Simulation summary

- model SiOCH: methylated a-SiO2, 2.8 Si-CH3 nm⁻², 1.4 OH nm⁻², reaction O-H* + MoCl5 → O-MoCl4* + HCl, 1.45 nm² supercell: r2SCAN+rVV10 (remark: this method missed its lab check on barriers; one patch of a glass that a learned potential made; the slab may have a lower form) activation barrier (from the adsorbed state) 0.65 eV, transition-state energy (relative to the separated reactants) -0.15 eV
- 4H-polytype SiC, (000-1) surface with bilayer steps, remaining dangling bonds terminated by H, reaction NH3(g) → NH2* + H* (dissociative adsorption) at two neighbouring atoms of a step's edge (bare Si and bare Si), 2.62 nm² surface cell: r2SCAN+rVV10 (remark: this method missed its lab check on barriers; a spin crossing wasn't calculated) activation barrier (from the adsorbed state) 0.01 eV, reverse barrier 2.35 eV